Q: What does HSE06 on r2SCAN+rVV10 geometries give for a 5-layer stack of BN in Ab Ba Ab Ba Ab stacking (sites labeled bottom to top, uppercase for anions and lowercase for cations) (remark: not checked against measurements)?
A: The VB maximum position w.r.t. the vacuum above the slab (at 0.93 of the Γ→K segment) is -6.613 eV, the layer-resolved VBM weight (layer 1, numbered bottom to top) is 13 %, the layer-resolved VBM weight (layer 2, numbered bottom to top) is 24 %, the layer-resolved VBM weight (layer 3, numbered bottom to top) is 26 %, the layer-resolved VBM weight (layer 4, numbered bottom to top) is 24 % and the layer-resolved VBM weight (layer 5, numbered bottom to top) is 13 %.

Task: estimate the LDA result for a vertical heterostructure of bottom MoS₂ (AbA), middle WS₂ (CaC) and top WS₂ (AcA) monolayers (site order bottom to top, uppercase = anion, coherently strained layers) (remark: not checked against measurements).
Answer: VB edge position relative to E_vac on the upper side -5.358 eV and CB edge position vs. top vacuum level -4.315 eV

Q: What does r2SCAN+rVV10 give for a bilayer of α-In2Se3-type Ga2Se3 (fourfold side down) in AbBcA CbBaC stacking (sites lettered from the bottom, anions in capitals) (remark: not checked against measurements)?
A: The VBM with respect to the top-side vacuum level (at 0.32 of the way from Γ to M) is -6.367 eV, the layer-resolved VBM weight (layer 1, numbered bottom to top) is 0.00 %, the layer-resolved VBM weight (layer 2, numbered bottom to top) is 100 %, the CBM energy at the M point referenced to the top-surface vacuum level is -6.146 eV, the contribution of layer 1 from the bottom to the conduction band minimum is 98 % and the contribution of layer 2 from the bottom to the conduction band minimum is 2 %.

Task: estimate the r2SCAN+rVV10 result for a 4-layer stack of WSi2N4 in AbBcBbA BcCaCcB AbBcBbA BcCaCcB stacking (sites lettered from the bottom, anions in capitals) (remark: not checked against measurements).
Answer: VB edge position at Γ relative to E_vac on the upper side -5.053 eV, layer-resolved VBM weight (layer 1, numbered bottom to top) 11 %, layer-resolved VBM weight (layer 2, numbered bottom to top) 10 %, layer-resolved VBM weight (layer 3, numbered bottom to top) 74 %, layer-resolved VBM weight (layer 4, numbered bottom to top) 5 % and conduction band minimum at K relative to the top vacuum level -2.962 eV